1. AuGa in Pnma: LDA density of states within about 0.2 eV of the Fermi energy 0.240 states/eV per atom
2. ReIr3 in P6_3/mmc: LDA (VWN) (remark: doubtful) density of states within about 0.2 eV of the Fermi energy 0.793 states/eV per atom
3. MgLu2IrO6 in R-3: PBEsol+U density of states within about 0.2 eV of the Fermi energy 0.533 states/eV per atom, spin polarization ratio near the Fermi energy -51.36 %, maximum spin magnetic moment on a single atom 0.514 Bohr magnetons
4. ScRhGa in P-6m2: GGA-PBEsol density of states within about 0.2 eV of the Fermi energy 0.664 states/eV per atom, average vF 4.489 10⁵ m/s, Voigt–Reuss–Hill shear modulus 34.93 GPa, E_VRH 96.36 GPa, second-order elastic constant C11 232.4 GPa, second-order elastic constant C12 176.2 GPa
5. Ta5NbCN2 in P3m1: WC (remark: doubtful) density of states within about 0.2 eV of the Fermi energy 0.383 states/eV per atom
6. SrYZn2Si2 in P-3m1: MS0 density of states within about 0.2 eV of the Fermi energy 0.391 states/eV per atom
7. Mg2Sc in Fd-3m: PBEsol+SOC density of states within about 0.2 eV of the Fermi energy 1.237 states/eV per atom
8. Pd2Zn3 in P-3m1: r²SCAN+D3(BJ) density of states within about 0.2 eV of the Fermi energy 0.345 states/eV per atom
9. CsCl-type RhZn, in the RhAl lattice: LDA density of states within about 0.2 eV of the Fermi energy 0.770 states/eV per atom, average vF 4.767 10⁵ m/s, ħω_p (directional average) 7.254 eV, direction-averaged ρλ 7.167 10⁻¹⁶ Ω m²
10. ZnLa2 in Cmcm, in the MgLa2 lattice: HSE06 density of states within about 0.2 eV of the Fermi energy 0.983 states/eV per atom
11. RuCuGa2 in Fm-3m: LDA density of states within about 0.2 eV of the Fermi energy 0.463 states/eV per atom, average vF 6.453 10⁵ m/s, Voigt–Reuss–Hill shear modulus 24.93 GPa, E_VRH 71.65 GPa, second-order elastic constant C11 190.7 GPa, second-order elastic constant C12 188.7 GPa
12. Zn3PdAg in C2/c, at 7.5 GPa: r²SCAN-L density of states within about 0.2 eV of the Fermi energy 0.279 states/eV per atom
13. Fe2Pd3Ni in C2/m: r²SCAN density of states within about 0.2 eV of the Fermi energy 0.700 states/eV per atom, spin polarization ratio near the Fermi energy -66.29 %, maximum spin magnetic moment on a single atom 3.450 Bohr magnetons
14. Zn3Al in C2/m, biaxial ε∥ = -2%, (010) plane: HSE06 density of states within about 0.2 eV of the Fermi energy 0.251 states/eV per atom, average vF 14.43 10⁵ m/s
15. rutile NbO2 in P42/mnm: PBEsol+SOC density of states within about 0.2 eV of the Fermi energy 0.497 states/eV per atom
16. La2Pd2Sn in Immm: r²SCAN+rVV10+SOC density of states within about 0.2 eV of the Fermi energy 0.330 states/eV per atom
17. TiNbRuAl5 in P4/mmm: HSE06 density of states within about 0.2 eV of the Fermi energy 0.480 states/eV per atom
18. MgY3N in Pm-3m, biaxial ε∥ = -1.5%, (001) plane: rMGGAC (remark: doubtful: the average over energy may be far from the value at the Fermi level itself, and can even change the other way) density of states within about 0.2 eV of the Fermi energy 0.781 states/eV per atom
19. GaAl3N2As2 in P3m1: HSE06 density of states within about 0.2 eV of the Fermi energy 0.057 states/eV per atom
20. Y2CuAl in Fm-3m: r²SCAN density of states within about 0.2 eV of the Fermi energy 0.667 states/eV per atom, average vF 3.220 10⁵ m/s
21. GdTeSe2O in P4/nmm, on the lattice of LaTeSe2O: HSE06 density of states within about 0.2 eV of the Fermi energy 0.125 states/eV per atom, spin polarization ratio near the Fermi energy 0.22 %, maximum spin magnetic moment on a single atom 6.892 Bohr magnetons
22. TiWAl in Fmm2: r²SCAN+SOC density of states within about 0.2 eV of the Fermi energy 0.769 states/eV per atom
23. Nb2MoRu4Ag in P4/mmm: r²SCAN density of states within about 0.2 eV of the Fermi energy 0.761 states/eV per atom
24. Cu4SSeTe2 in P3m1: rMGGAC density of states within about 0.2 eV of the Fermi energy 0.734 states/eV per atom
25. MgCu2Sn2 in C2/m: rVV10 density of states within about 0.2 eV of the Fermi energy 0.324 states/eV per atom
26. delta-Al3Ni2, +2.25% shear deformation between [0001] and [11-20]: HSE06 density of states within about 0.2 eV of the Fermi energy 0.206 states/eV per atom, E_strained − E_unstrained 2.132 meV/atom, shearing stress 2.290 GPa
27. Ti4C2PSe in P-6m2: LDA density of states within about 0.2 eV of the Fermi energy 0.425 states/eV per atom
28. 1T-platinum ditelluride: GGA-PBEsol density of states within about 0.2 eV of the Fermi energy 0.417 states/eV per atom, average vF 5.804 10⁵ m/s
29. BeHgGe2As4 in I-42m: vdW-DF3-opt2 density of states within about 0.2 eV of the Fermi energy 0.084 states/eV per atom
30. ScGa2 in P6/mmm: HSE06 density of states within about 0.2 eV of the Fermi energy 0.317 states/eV per atom, average vF 7.001 10⁵ m/s
31. YZrF6 in Fm-3m: GGA-PBEsol density of states within about 0.2 eV of the Fermi energy 0.849 states/eV per atom
32. VCo2Zn in P4/mmm, +4.5% shear deformation between [110] and [001]: HSE06 density of states within about 0.2 eV of the Fermi energy 0.566 states/eV per atom, average vF 2.926 10⁵ m/s, E_strained − E_unstrained 6.168 meV/atom, shearing stress 3.937 GPa